DFT results

r2SCAN meta-GGA run on Ni2Si in Pnma, No. 62, F_Si (remark: not checked against measurements) finished: E_f − E_f,min for F sites, Ni-rich limit bounded by zero native defect formation energy = 0.00 eV, E_f − E_f,min for F sites, Si-rich limit bounded by zero native defect formation energy = 2.52 eV, defect formation energy relative to the lowest-energy F site, with chemical potentials halfway between their extremes = 0.84 eV
harmonic transition-state theory on RPBE//rev-vdW-DF2 run on the reaction COOH* → CO* + OH* on Ru(10-15) finished: log10 of the rate constant of the forward reaction in s⁻¹ at 200 °C = 10.0, log10 of the rate constant of the forward reaction in s⁻¹ at 300 °C = 10.6, log10 of the rate constant of the forward reaction in s⁻¹ at 400 °C = 11.1, log₁₀(k_−1/s⁻¹), reverse step, per site with θ = 1 for each reacting adsorbate, T = 300 °C = 2.9